Simulation summary

## β-trisilicon tetranitride, point defect Bi_Si, defect charge -1, off-center Bi resembling an interstitial next to a vacancy, scattering by free carriers excluded, 1e20 defects per cm³, mean over crystal directions
HSE06 (partly with r2SCAN force constants) + T-matrix and Boltzmann transport results
remark: the same calculation in r2SCAN missed its lab check on dopants that give free carriers; the defect's scattering is probably a little low; this method makes the pure crystal's conductivity far too high
extra thermal resistivity at T = 300 K: 15 m K/kW